Nb2Fe3Co [R-3m] by hybrid DFT (HSE06) => electronic density of states near the Fermi level (within about 0.4 eV) 0.590 states/eV per atom, DOS spin polarization near E$_{F}$ 58.16 %, largest on-site spin moment 3.111 μB
Hf$_{5}$SnSb$_{2}$ [I4/mcm], (101)-oriented surface, 5.0 Å thick layer by vdW-DF-C09 (remark: doubtful: it includes the strain energy of another functional's geometry) => surface energy per unit area 1.5 J/m^2